We ran PET-OMat-S+D3(BJ) (machine-learned potential) on C12H24N2S2 (P-1) (at 4.5 GPa) and found that its atomic volume is 7.1 Å³ per atom.
We ran r²SCAN+SOC on Sr4Sb2S (I4/mmm) and found that its atomic volume is 36.9 Å³ per atom.
We ran PET-OMat-S (machine-learned potential) on WNiRu3 (Cm) and found that its atomic volume is 13.7 Å³ per atom.
When F8 In1 Li2 Ni1 (Cmmm) is calculated with PET-OMat-S (machine-learned potential), the atomic volume is 11.7 Å³ per atom.